Calculated properties

Hf2SiO6 (Imm2) / DFT-HSE06 / computed E_gap: 5.22 eV